Calculated properties

DFT (PBEsol) run on wurtzstannite copper zinc germanium sulfide, As_S (site 1 of 3), 1 out of 16 finished: substitution energy E_sub = 1.50 eV
r2SCAN+SOC run on Al5W (space group P6322, No. 182), Pd_Al (site 3 of 3), 1 out of 30 (remark: doubtful: it includes the strain energy of another functional's geometry) finished: substitution energy E_sub = -0.69 eV
DFT-LDA run on Ni2Si4Ti3 (space group C2/m, No. 12), Ag_Ni, 1 out of 8 (remark: doubtful: it includes the strain energy of another functional's geometry) finished: substitution energy E_sub = 2.27 eV
PET-MAD-S 1.6 (machine-learned potential) run on HfIn2Se3 (space group P21/m, No. 11), Pb_In (6-fold site), 1 out of 8 (remark: doubtful: it includes the strain energy of another functional's geometry) finished: substitution energy E_sub = 0.36 eV
DFT (r2SCAN) run on SiTaTi (space group P31m, No. 157), Ge_Si (6-fold site), 1 out of 9 finished: substitution energy E_sub = 0.41 eV
OFR2 run on L12 TiPt3 (space group Pm-3m), Cd substituting for Ti, 1 in 8 (remark: doubtful: it includes the strain energy of another functional's geometry) finished: substitution energy E_sub = 1.56 eV
DFT (PBEsol) run on CrAu8 (space group I4/mmm), Pt substituting for Au (next to 10 Au and 2 Cr), 1 in 24 finished: substitution energy E_sub = -0.10 eV
r2SCAN+SOC run on dizirconium silicide (Zr2Si) (space group I4/mcm, No. 140), Na_Si, 1 out of 8 finished: substitution energy E_sub = 5.11 eV
DFT (PBEsol) run on CSiTi2 MAX phase, Sn_Si, 1 out of 8 finished: substitution energy E_sub = 0.56 eV
hybrid DFT (HSE06) run on delta-AuSn (space group P63/mmc), Mo substituting for Au, 1 in 16 finished: substitution energy E_sub = 1.89 eV
WC run on Au9Mg2Zn (space group P4/mmm, No. 123), Ga_Au (site 1 of 4), 1 out of 18 (remark: doubtful: it includes the strain energy of another functional's geometry) finished: substitution energy E_sub = -0.11 eV
r2SCAN+rVV10 run on Mn2Co21B6 (space group Fm-3m), Ga substituting for B, 1 in 6 (remark: doubtful: it includes the strain energy of another functional's geometry) finished: substitution energy E_sub = 2.40 eV
rev-vdW-DF2 run on Al2AsGa2Sb3 (space group Pm, No. 6), Te_As (next to 1 Al and 3 Ga), 1 out of 4 (remark: doubtful: it includes the strain energy of another functional's geometry) finished: substitution energy E_sub = 0.46 eV
hybrid DFT (HSE06) run on niobium arsenide (NbAs) (space group I41md, No. 109), In_Nb, 1 out of 18 (remark: doubtful) finished: substitution energy E_sub = 3.88 eV
DFT (PBEsol) run on AgPdSn4 (space group P4/mmm, No. 123), In_Sn, 1 out of 16 (remark: doubtful) finished: substitution energy E_sub = -0.14 eV
DFT-LDA run on IGZO (InGaZnO4) (space group R3m, No. 160), Ir_In, 1 out of 7 (remark: doubtful: it includes the strain energy of another functional's geometry) finished: substitution energy E_sub = 2.96 eV
r2SCAN+rVV10 run on Zr5Te4 (space group I4/m), Fe substituting for Zr (12-fold site), 1 in 15 finished: substitution energy E_sub = 1.35 eV
hybrid DFT (HSE06) run on Mo4Ge3Si5 (space group P4mm), Ta substituting for Mo (site 4 of 4), 1 in 16 finished: substitution energy E_sub = 0.38 eV
DFT (r2SCAN) run on BaIn2S2Se2 (space group Cccm), P substituting for S, 1 in 8 finished: substitution energy E_sub = 2.53 eV
r2SCAN+D4 run on AsIn6N2P3 (space group Cm, No. 8), Sb_As, 1 out of 4 finished: substitution energy E_sub = 0.57 eV
r2SCAN+rVV10 run on 3R-molybdenum disulfide (space group R3m, No. 160), As_Mo, 1 out of 16 (remark: doubtful: it includes the strain energy of another functional's geometry) finished: substitution energy E_sub = 5.64 eV
DFT (PBEsol) run on Ga3Ir2Sc3 (space group P31m, No. 157), La_Sc, 1 out of 9 (remark: doubtful: it relaxed to a cell whose proportions differ from the given one's by over 8%) finished: substitution energy E_sub = 0.81 eV
PET-MAD-S 1.6 (machine-learned potential) run on N8Ti3Zr5 (space group Cmm2, No. 35), Ta_Zr (site 1 of 4), 1 out of 10 finished: substitution energy E_sub = 1.60 eV
DFT (r2SCAN) run on C2HfTa (space group R-3m, No. 166), Zr_Ta, 1 out of 7 finished: substitution energy E_sub = -0.58 eV
DFT (r2SCAN) run on Mo2Si8TiW (space group P4/mmm, No. 123), Ag_Mo, 1 out of 8 finished: substitution energy E_sub = 4.39 eV
PET-OMat-S (machine-learned potential) run on BaIrP (space group P213, No. 198), Sb_P, 1 out of 16 finished: substitution energy E_sub = 0.94 eV
hybrid DFT (HSE06) run on Ge4IrPt3Sr2 (space group C222, No. 21), La_Sr, 1 out of 6 finished: substitution energy E_sub = -1.19 eV
DFT-LDA run on Sn3Si5 (space group I-42m), In substituting for Sn (site 2 of 2), 1 in 15 (remark: doubtful) finished: substitution energy E_sub = 0.49 eV
vdW-DF-C09 run on AlCoLa (space group Pbcm, No. 57), Ir_Co, 1 out of 8 (remark: doubtful: it includes the strain energy of another functional's geometry) finished: substitution energy E_sub = -1.22 eV
DFT (PBEsol) run on Cd3Hg3S4Se2 (space group P3m1, No. 156), As_Se (next to 4 Cd), 1 out of 6 finished: substitution energy E_sub = 2.00 eV
hybrid DFT (HSE06) run on In2Ga3Sb5 (space group F222), Cd substituting for Ga (site 2 of 2), 1 in 9 finished: substitution energy E_sub = 0.78 eV
DFT (PBEsol) run on MoB (space group C2/c), Au substituting for Mo, 1 in 14 finished: substitution energy E_sub = 3.52 eV